## adsorbed layer of F atoms on Si-terminated Mo5Si3(110), 1.01 nm² surface supercell
RPBE//rev-vdW-DF2 results
remark: not checked against measurements; the surface itself rearranges; at best metastable in rev-vdW-DF2
mean formation energy per adsorbate (15.9 per nm², against F2(g)): -3.19 eV

## an adlayer of atomic Si on Ni/Si-terminated NiSi(010) (axes b < a < c), 1.16 nm² cell
rev-vdW-DF2 results
remark: not checked against measurements; at best metastable in rev-vdW-DF2
mean formation energy per adsorbate (15.6 per nm², against SiH4(g) and H2(g)): -0.30 eV
mean formation energy per adsorbate (17.3 per nm², against SiH4(g) and H2(g)): -0.15 eV

## CN adlayer on the Si-terminated (10-11) surface of hexagonal MoSi2, 1.07 nm² surface supercell
r²SCAN+rVV10//rev-vdW-DF2 results
remark: not checked against measurements; the surface itself rearranges; at best metastable in rev-vdW-DF2; lies above a mixture of thinner and denser layers in rev-vdW-DF2; may be too high, as it was run without spin; may be far too high, as forms that rebuild the surface were set aside
mean formation energy per adsorbate (11.2 per nm², against CH4(g), NH3(g) and H2(g)): 2.98 eV

## SiH/NiSi2(111) adlayer system with Si termination, 1.15 nm² surface supercell
rev-vdW-DF2 results
remark: not checked against measurements
mean formation energy per adsorbate (0.9 per nm², against SiH4(g) and H2(g)): -0.13 eV
mean formation energy per adsorbate (5.2 per nm², against SiH4(g) and H2(g)): -0.48 eV
mean formation energy per adsorbate (9.5 per nm², against SiH4(g) and H2(g)): -0.25 eV

## NH2/TaSi2(10-12) adlayer system with Si termination, 1.53 nm² surface supercell
optB88-vdW//rev-vdW-DF2 results
remark: not checked against measurements; the surface itself rearranges; lies above a mixture of thinner and denser layers in rev-vdW-DF2; may be far too high, as forms that rebuild the surface were set aside
mean formation energy per adsorbate (14.4 per nm², against NH3(g) and H2(g)): -0.40 eV

## Cp/Ir(111), 1.61 nm² surface supercell
r²SCAN+rVV10//rev-vdW-DF2 results
remark: not checked against measurements
mean formation energy per adsorbate (0.6 per nm², against CH4(g) and H2(g)): 4.00 eV
mean formation energy per adsorbate (1.2 per nm², against CH4(g) and H2(g)): 4.10 eV
mean formation energy per adsorbate (1.9 per nm², against CH4(g) and H2(g)): 4.22 eV
mean formation energy per adsorbate (2.5 per nm², against CH4(g) and H2(g)): 4.29 eV
mean formation energy per adsorbate (3.1 per nm², against CH4(g) and H2(g)): 4.69 eV
mean formation energy per adsorbate (3.7 per nm², against CH4(g) and H2(g)): 5.22 eV

## Cl adatom overlayer on Al/Co-terminated CoAl(110), 0.91 nm² surface supercell
r²SCAN+rVV10//rev-vdW-DF2 results
remark: not checked against measurements; the slab's lower magnetic state isn't used
mean formation energy per adsorbate (1.1 per nm², against Cl2(g)): -2.68 eV
mean formation energy per adsorbate (3.3 per nm², against Cl2(g)): -2.73 eV
mean formation energy per adsorbate (4.4 per nm², against Cl2(g)): -2.77 eV
mean formation energy per adsorbate (6.6 per nm², against Cl2(g)): -2.48 eV
mean formation energy per adsorbate (7.7 per nm², against Cl2(g)): -2.35 eV
mean formation energy per adsorbate (8.8 per nm², against Cl2(g)): -2.29 eV

## CH3C-covered N/Ti-terminated TiN(100), 1.07 nm² surface supercell
rev-vdW-DF2 results
remark: not checked against measurements
mean formation energy per adsorbate (0.9 per nm², against CH4(g) and H2(g)): 2.96 eV
mean formation energy per adsorbate (1.9 per nm², against CH4(g) and H2(g)): 2.96 eV
mean formation energy per adsorbate (3.7 per nm², against CH4(g) and H2(g)): 2.94 eV
mean formation energy per adsorbate (4.7 per nm², against CH4(g) and H2(g)): 2.97 eV
mean formation energy per adsorbate (5.6 per nm², against CH4(g) and H2(g)): 2.97 eV
mean formation energy per adsorbate (6.5 per nm², against CH4(g) and H2(g)): 3.02 eV

## atomic boron overlayer on the ruthenium (10-15) surface, 1.35 nm² surface supercell
optB88-vdW//rev-vdW-DF2 results
remark: the surface itself rearranges
mean formation energy per adsorbate (5.9 per nm², against BH3(g) and H2(g)): -1.51 eV
mean formation energy per adsorbate (8.9 per nm², against BH3(g) and H2(g)): -1.49 eV
mean formation energy per adsorbate (11.8 per nm², against BH3(g) and H2(g)): -1.47 eV
mean formation energy per adsorbate (14.8 per nm², against BH3(g) and H2(g)): -1.37 eV
mean formation energy per adsorbate (23.6 per nm², against BH3(g) and H2(g)): -1.22 eV

## adsorbed CH3O on the Al-terminated (001) surface of θ-CuAl2, 1.46 nm² surface supercell
r²SCAN+rVV10//rev-vdW-DF2 results
remark: not checked against measurements
mean formation energy per adsorbate (0.7 per nm², against CH4(g), H2O(g) and H2(g)): -0.57 eV
mean formation energy per adsorbate (2.7 per nm², against CH4(g), H2O(g) and H2(g)): -0.47 eV

## atomic hydrogen overlayer on the silicon-terminated (021) face of C49-TiSi2 (unit cell with a < c < b), 1.36 nm² surface supercell
rev-vdW-DF2 results
remark: not checked against measurements
mean formation energy per adsorbate (0.7 per nm², against H2(g)): -0.41 eV
mean formation energy per adsorbate (2.2 per nm², against H2(g)): -0.39 eV
mean formation energy per adsorbate (3.7 per nm², against H2(g)): -0.36 eV
mean formation energy per adsorbate (11.1 per nm², against H2(g)): -0.22 eV
mean formation energy per adsorbate (13.3 per nm², against H2(g)): -0.21 eV
mean formation energy per adsorbate (14.7 per nm², against H2(g)): -0.20 eV

## atomic silicon overlayer on the tungsten (110) surface, 1.14 nm² surface supercell
r²SCAN+rVV10//rev-vdW-DF2 results
mean formation energy per adsorbate (0.9 per nm², against SiH4(g) and H2(g)): -1.42 eV
mean formation energy per adsorbate (2.6 per nm², against SiH4(g) and H2(g)): -1.47 eV
mean formation energy per adsorbate (5.3 per nm², against SiH4(g) and H2(g)): -1.39 eV
mean formation energy per adsorbate (10.5 per nm², against SiH4(g) and H2(g)): -1.16 eV
mean formation energy per adsorbate (14.1 per nm², against SiH4(g) and H2(g)): -1.01 eV
mean formation energy per adsorbate (16.7 per nm², against SiH4(g) and H2(g)): -0.87 eV

## H adatom overlayer on Co/Si-terminated CoSi2(110), 1.21 nm² surface supercell
r²SCAN+rVV10//rev-vdW-DF2 results
remark: not checked against measurements
mean formation energy per adsorbate (17.3 per nm², against H2(g)): -0.35 eV
mean formation energy per adsorbate (19.8 per nm², against H2(g)): -0.26 eV

## β-Mo2N(001) slab with a layer of Cl adatoms on its Mo/N-terminated surface, 1.08 nm² surface supercell
r²SCAN+rVV10//rev-vdW-DF2 results
remark: not checked against measurements
mean formation energy per adsorbate (10.2 per nm², against Cl2(g)): -2.40 eV
mean formation energy per adsorbate (11.1 per nm², against Cl2(g)): -2.28 eV

## adsorbed CN on the (111) surface of copper, 0.9 nm² surface supercell
optB88-vdW//rev-vdW-DF2 results
remark: at best metastable in rev-vdW-DF2
mean formation energy per adsorbate (11.1 per nm², against CH4(g), NH3(g) and H2(g)): 3.29 eV
mean formation energy per adsorbate (13.3 per nm², against CH4(g), NH3(g) and H2(g)): 3.71 eV

## CH-covered Al/Ir-terminated IrAl(110), 1.02 nm² surface supercell
r²SCAN+rVV10//rev-vdW-DF2 results
remark: not checked against measurements
mean formation energy per adsorbate (1.0 per nm², against CH4(g) and H2(g)): 1.51 eV
mean formation energy per adsorbate (3.9 per nm², against CH4(g) and H2(g)): 1.73 eV
mean formation energy per adsorbate (5.9 per nm², against CH4(g) and H2(g)): 1.80 eV
mean formation energy per adsorbate (11.7 per nm², against CH4(g) and H2(g)): 2.20 eV